DFT results

Within r²SCAN+rVV10 with HSE06 band edges, the WC(10-10) [P-6m2]/GaSb(110) [F-43m] contact, coincidence cell 2 (remark: this method failed a lab check: a barrier's change between two metals on one substrate) is found to have an n-type Schottky barrier of 0.134 eV and a p-type Schottky barrier of 0.480 eV. a film of MgBr2(0001) [P-3m1] on Cu2MgSiSe4(010) [Pmn21] was studied in r²SCAN+rVV10, where its separation work equals 0.200 J/m², its smallest cross-interface atomic separation equals 3.65 Å and its potential step due to the interface dipole equals -0.135 eV. Within r²SCAN+rVV10, P63/mmc Hf2S(10-12) on Fm-3m SrTe(100) is found to have a smallest cross-interface atomic separation of 3.02 Å and a potential step due to the interface dipole of 1.48 eV. Within r²SCAN with HSE06 band edges, AuPb in contact with amorphous Al2O3 (remark: a learned potential made the glass; doubtful) is found to have a p-type Schottky barrier of 4.33 eV. a film of Pt3Ge(101) [I4/mcm] on NaBiO3(0001) [R-3] was studied in r²SCAN+rVV10, where its smallest cross-interface atomic separation equals 1.82 Å and its potential step due to the interface dipole equals 1.51 eV. BaCdAsF (P4/nmm) was studied in HSE06 with spin-orbit coupling where it matters, at 300 K, where its density of states effective mass of holes calculated with the HSE06 hybrid functional equals 1.04 m0. Within r²SCAN+rVV10, a film of Ir2Si(010) [Pnma] on AlSb(110) [F-43m] (remark: this method failed a lab check: work of separation) is found to have a separation work of 2.53 J/m². C49-TiSi2 on ZnS(001) was studied in r²SCAN with HSE06 band edges (remark: this method failed a lab check: a barrier's change between two contacts on one III–V crystal; this method failed a lab check: a barrier's change between two nitrides or other such compounds on Si or Ge), where its n-type Schottky barrier equals 1.30 eV and its p-type Schottky barrier equals 2.06 eV. V(110) on Al2O3(100) (β-gallia structure) was studied in r²SCAN+rVV10 (remark: this method failed a lab check: a work of adhesion's change between two substrates), where its ideal work of separation (W_sep) equals 1.05 J/m², its adhesion energy Wad (capped at twice the metal's surface energy) equals 1.05 J/m² and its contact angle θ equals 130 deg. F1 Hf1 N1 (P21/m, No. 11) was studied in r²SCAN, where its atomic volume equals 12.4 Å^3/atom. Within r²SCAN+rVV10 with HSE06 band edges, Ia-3d Gd3Ga5O12(110) on I-42d CuGaSe2(101) (remark: 4f levels left out) is found to have a valence band offset ΔEv (positive if lower in CuGaSe2) of -2.45 eV and a conduction band offset ΔEc (positive if lower in CuGaSe2) of 1.39 eV. Within r²SCAN+rVV10, a film of TiTe2(0001) [P-3m1] on MoTe2(0001) [P63/mmc] (remark: this method failed a lab check: work of separation) is found to have a separation work of 0.301 J/m². Within r²SCAN+rVV10 with HSE06 band edges, a Tl(0001) coating on ScPO4(100) is found to have an n-type Schottky barrier of 1.49 eV. a film of TiW(111) [Fd-3m] [bcc (111)] on WSi2(110) [I4/mmm], coincidence cell 2 was studied in r²SCAN+rVV10, where its separation work equals 4.72 J/m², its smallest cross-interface atomic separation equals 2.37 Å and its ΔΦ (TiW relative to WSi2) equals -0.999 eV. Within r²SCAN with HSE06 band edges, the CdSe(0001)–Cu interface (remark: this method failed a lab check: a barrier's change between two contacts on one III–V crystal; this method failed a lab check: a barrier's change between two nitrides or other such compounds on Si or Ge) is found to have an n-type Schottky barrier of -0.0652 eV and a p-type Schottky barrier of 1.48 eV. In the lab, Cu on CdSe shows a Schottky barrier for electrons of 0.33 eV (300 K). Within r²SCAN+rVV10, a film of MgAs4(100) [P41212] on CdTe(110) [F-43m] is found to have a separation work of 0.350 J/m², a smallest cross-interface atomic separation of 2.60 Å and a potential step due to the interface dipole of -0.304 eV.